Simulation summary

Q: What does DFT-r2SCAN give for the (110) surface of GeMoO4 [P2/c]?
A: The surface energy is 1.04 J/m².

Task: estimate the DFT-r2SCAN result for the (0 0 1) surface of RuRe2O6 [P42/mnm, No. 136].
Answer: surface energy 1.40 J/m²